First-principles data

## Er1 O5 Sb1 Zr1 [P$\bar{1}$]
r2SCAN results
density: 6.65 g/cm³
energy above competing phases: 32 meV/atom

## CuCoO(AsO4) [P-1]
r2SCAN+U+rVV10 results
density: 5.47 g/cm³
energy above competing phases: 41 meV/atom
states at Fermi level: 0.23 per eV per atom